germanium disulfide (GeS2) (P3121), +1.5% biaxial strain in the (0001) plane, other dimensions held by PBEsol => strain-induced change in total energy 1.879 meV/atom, direction-averaged in-plane stress σip (positive for tension) 0.861 GPa